DFT results

[r2SCAN+SOC] Sr₄N₂Te (Cmcm, #63): SOC-induced valence-band spin splitting = 0.00 meV, valence-band linear Rashba/Dresselhaus spin-splitting coefficient = 0.00 eV Å, spin splitting Δ_CB = 0.00 meV, linear spin-splitting coefficient of the conduction band = 0.00 eV Å